DFT results

Within HSE06, Sc2Ni3Pt in R-3m is found to have a density of states N(E) averaged over approximately EF ± 0.2 eV of 0.484 states/eV per atom, a Hill shear modulus of 64.88 GPa, an isotropic Young's modulus in the Voigt–Reuss–Hill (VRH) scheme of 171.8 GPa, a single-crystal elastic constant C11 of 261.5 GPa, a single-crystal elastic constant C12 of 117.8 GPa and a single-crystal elastic constant C13 of 113.3 GPa. ordered Hf₂In₀.₅Ga₀.₅O in P-6m2 was studied in r²SCAN+D3(BJ), where its density of states N(E) averaged over approximately EF ± 0.2 eV equals 0.525 states/eV per atom. InRh₃CaGe in P-6m2 was studied in WC (remark: doubtful), where its density of states N(E) averaged over approximately EF ± 0.2 eV equals 0.661 states/eV per atom. Within AM05, VPd in Pmma (+1.5% uniaxial strain along [100]) is found to have a density of states N(E) averaged over approximately EF ± 0.2 eV of 1.250 states/eV per atom, an average vF of 2.715 10⁵ m/s, an E_strained − E_unstrained of 2.718 meV atom⁻¹ and a stress along the uniaxial loading direction (positive for tension) of 4.276 GPa. Mg3Sc4Ir in P4/mmm was studied in HSE06 (remark: doubtful: the average over energy may be far from the value at the Fermi level itself, and can even change the other way), where its density of states N(E) averaged over approximately EF ± 0.2 eV equals 0.362 states/eV per atom. Si₅C in I-4m2 was studied in SCAN, where its density of states N(E) averaged over approximately EF ± 0.2 eV equals 0.032 states/eV per atom. InZrY₂O in P4/mmm was studied in HSEsol+SOC, where its density of states N(E) averaged over approximately EF ± 0.2 eV equals 0.564 states/eV per atom. Within PBEsol, CuCdSb₂ in Amm2 (at the lattice parameters of AuCuSb₂) is found to have a density of states N(E) averaged over approximately EF ± 0.2 eV of 0.318 states/eV per atom, an average vF of 10.38 10⁵ m/s, a direction-averaged ωp of 6.869 eV and a bulk resistivity × MFP, directional mean of 12.45 10⁻¹⁶ Ω m². Within optPBE-vdW, LaZrNi2Ge2 in P-3m1 is found to have a density of states N(E) averaged over approximately EF ± 0.2 eV of 0.618 states/eV per atom. Within SG4, Cu₂RhMg in I4/mmm is found to have a density of states N(E) averaged over approximately EF ± 0.2 eV of 0.549 states/eV per atom and an average vF of 4.299 10⁵ m/s. ZnZr₂N in R-3m was studied in r2SCAN, where its density of states N(E) averaged over approximately EF ± 0.2 eV equals 0.463 states/eV per atom, its average vF equals 4.006 10⁵ m/s, its direction-averaged ωp equals 3.925 eV, its Drude plasma frequency for light polarized in the basal plane equals 4.169 eV, its Drude plasma energy ħω_p along the c axis equals 3.386 eV and its bulk resistivity × MFP, directional mean equals 15.63 10⁻¹⁶ Ω m². Sn₅RhCa in P4/mmm was studied in HSE06, where its density of states N(E) averaged over approximately EF ± 0.2 eV equals 0.324 states/eV per atom, its Hill shear modulus equals 29.42 GPa, its isotropic Young's modulus in the Voigt–Reuss–Hill (VRH) scheme equals 76.96 GPa, its single-crystal elastic constant C11 equals 103.5 GPa, its single-crystal elastic constant C12 equals 56.16 GPa and its single-crystal elastic constant C13 equals 45.63 GPa.